Calculated properties

1. monoclinic Ag4HgSi2S7 (Cc, #9): r²SCAN (remark: signs depend on the cell's orientation) e31 coefficient 0.44 C/m², e32 coefficient -0.37 C/m², e33 coefficient 0.08 C/m², e35 coefficient 0.61 C/m²
2. tetragonal Be2SnGeP4 (I-4, #82): r²SCAN (remark: signs depend on the cell's orientation) e14 coefficient -0.09 C/m², e15 coefficient -0.01 C/m², e31 coefficient -0.02 C/m², e36 coefficient -0.08 C/m²
3. niocalite Ca7NbSi4O17F: r²SCAN (remark: signs depend on the cell's orientation) e11 coefficient -0.18 C/m², e12 coefficient 0.15 C/m², e13 coefficient -0.02 C/m², e15 coefficient 0.67 C/m², e24 coefficient 0.03 C/m², e26 coefficient 0.12 C/m²
4. orthorhombic Ca2InGaO5 (Cmc2_1, #36): r²SCAN (remark: signs depend on the cell's orientation) e15 coefficient 0.44 C/m², e24 coefficient -0.06 C/m², e31 coefficient 0.26 C/m², e32 coefficient -0.08 C/m², e33 coefficient 0.67 C/m²
5. stannite-type Cu2FeGeS4: r²SCAN and PBEsol+U (remark: signs depend on the cell's orientation) e14 coefficient 0.05 C/m², e36 coefficient -0.07 C/m²
6. monoclinic CsVP2S7 (C2, #5): r²SCAN and HSE06 (remark: signs depend on the cell's orientation) e14 coefficient -0.04 C/m², e16 coefficient 0.41 C/m², e21 coefficient 0.00 C/m², e22 coefficient 0.06 C/m², e23 coefficient 0.04 C/m², e25 coefficient -0.13 C/m²
7. K2GeF6 (P63mc): r²SCAN (remark: signs depend on the cell's orientation) e15 coefficient 0.03 C/m², e31 coefficient 0.12 C/m², e33 coefficient 0.12 C/m²
8. monoclinic ZnBeS2 (Cm, #8): r²SCAN (remark: signs depend on the cell's orientation) e31 coefficient -0.01 C/m², e32 coefficient 0.00 C/m², e33 coefficient 0.00 C/m², e35 coefficient -0.01 C/m²
9. orthorhombic InGaN2 (Pmc2_1, #26): r²SCAN (remark: signs depend on the cell's orientation) e15 coefficient 0.39 C/m², e24 coefficient 0.38 C/m², e31 coefficient 0.46 C/m², e32 coefficient 0.56 C/m², e33 coefficient -1.01 C/m²
10. hexagonal Ga5O7(OH) (P6_3mc, #186): r²SCAN (remark: signs depend on the cell's orientation) e15 coefficient 0.40 C/m², e31 coefficient 0.26 C/m², e33 coefficient 0.07 C/m²
11. orthorhombic MoO2Cl2·H2O (Pmn2_1, #31): r²SCAN+rVV10 and r²SCAN (remark: signs depend on the cell's orientation) e15 coefficient 0.30 C/m², e24 coefficient 0.16 C/m², e31 coefficient 0.03 C/m², e32 coefficient -0.19 C/m², e33 coefficient 0.47 C/m²
12. hexagonal Gd3MnGaS7 (P6_3, #173): r²SCAN and HSE06 (remark: signs depend on the cell's orientation) e14 coefficient 0.01 C/m², e15 coefficient 0.05 C/m², e31 coefficient -0.02 C/m², e33 coefficient -1.26 C/m²
13. rhombohedral Sn3(PO4)F3 (R3, #146): r²SCAN (remark: signs depend on the cell's orientation) e11 coefficient 0.10 C/m², e14 coefficient 0.05 C/m², e15 coefficient -0.95 C/m², e22 coefficient 0.09 C/m², e31 coefficient -0.22 C/m², e33 coefficient -1.07 C/m²
14. rhombohedral YBi2NiO6 (R3, #146): r²SCAN+U and HSE06 (remark: signs depend on the cell's orientation) e11 coefficient -1.48 C/m², e14 coefficient -0.96 C/m², e15 coefficient -0.76 C/m², e22 coefficient -0.84 C/m², e31 coefficient -1.53 C/m², e33 coefficient -0.19 C/m²
15. BaNiIrO6 (P312): r²SCAN+U and HSE06 (remark: signs depend on the cell's orientation) e14 coefficient -0.26 C/m², e22 coefficient -0.10 C/m²
16. hexagonal GaAlTe2 (P-6m2, #187): r²SCAN+rVV10 and r²SCAN (remark: signs depend on the cell's orientation) e22 coefficient 0.11 C/m²